SrV4O9 (P4/n, tetragonal), element: O, face: (1 0 0) by r2SCAN+U -> formation energy of a surface O vacancy 3.41 eV
BaY2Se4 (Pnma, orthorhombic) by DD-RSH-CAM with spin-orbit coupling -> theoretical bandgap difference (lowest direct − fundamental, DD-RSH-CAM) 0.00 eV
Zr3ZnN (Cmcm, orthorhombic), (010) slab by DFT-PBEsol -> work function 3.94 eV
TbMn4Si2 (Cmmm, orthorhombic) by DFT-r2SCAN (remark: 4f moments left out) -> total magnetic moment per atom 0.00 μ_B/atom